Compound, Space group, Theory, Theoretical bandgap [eV]
RbLa2AsS2, P-3m1, DD-r²SCANH with spin-orbit coupling, 1.94
PBrF2, "Pnma, no. 62", r²SCAN+D4, 4.53
LiLuTe2, P-3m1, HSE06, 1.71
SrLi2RbH5, "P4/mmm, no. 123", PBE, 1.46